Computed values

rev-vdW-DF2 gives the reaction Hf(NH3)CpCl3* → HfCpCl3* + NH3* on Hf/N-terminated HfN(100) (remark: the barrier may be far too high, as the path may not begin at the reactant's lowest pose) a r(Hf···N) of the scissile bond in the transition structure of 3.05 Å, a transition-state imaginary-mode wavenumber with immobile slab atoms, sign dropped of 86 1/cm, a net atomic Bader charges summed over the adsorbate in the transition state of -0.85 e and a zero-point energy correction to the forward activation energy of 0.06 eV.